Simulation summary

clean W(110), reaction [C4H9S]* + SiH(NMe2)3 → NMe2* + [C4H9S]SiH(NMe2)2 (SiH(NMe2)3 = tris(dimethylamino)silane) at a full inhibitor layer of butanethiol (bound by BuSH → C4H9S* + ½ H2; 6.1 per nm²), 1.48 nm² cell
functional: r2SCAN+rVV10
remark: not checked against measurements; from a constrained structure, not a true saddle
TS energy relative to separated reactants: 9.37 eV
activation barrier relative to the adsorbed state: 9.83 eV